Calculated properties

the polar orthorhombic hafnia-structured HfO2(110)–CoAl(110) interface was studied in r2SCAN+rVV10, where its interfacial distance equals 1.80 Å.

cubic CsBr(110)/tetragonal CdSiAs2(101) was studied in r2SCAN+rVV10 with HSE06 band edges, where its VBM of CsBr relative to CdSiAs2 equals -1.61 eV and its CBM of CsBr relative to CdSiAs2 equals 2.50 eV.

Within r2SCAN with hybrid band edges, the amorphous Ti0.9Mg0.1O1.9/InP insulator-semiconductor interface (remark: a learned potential made the glass; this method failed its lab check) is found to have a conduction-edge offset (Ti0.9Mg0.1O1.9 relative to InP) of 1.153 eV and a valence-edge offset (hole barrier) of 2.168 eV.

the trigonal La2O3(0001)/WSe2 monolayer interface was studied in r2SCAN+rVV10 (remark: this method missed its lab check), where its cross-plane DC dielectric constant of the film equals 25.1.

ScSi/SiGe(110) was studied in r2SCAN, where its interfacial energy equals 0.98 J/m^2.

Within r2SCAN+rVV10, the cubic PdGa(110)/tetragonal AgInSe2(110) interface is found to have a shortest interatomic distance across the interface of 2.44 Å and an interface dipole barrier of -0.47 eV.

Within r2SCAN+rVV10 with HSE06 band edges, hexagonal WSe2(0001)/rhombohedral KNO3(11-20) is found to have a VBM of WSe2 relative to KNO3 of 2.82 eV and a CBM of WSe2 relative to KNO3 of -0.82 eV.

Within r2SCAN+rVV10, the tetragonal V3S(110)/cubic Ir(111) interface is found to have a W_sep of 4.66 J/m^2, a shortest interatomic distance across the interface of 2.48 Å and a ΔΦ (V3S relative to Ir) of -2.12 eV.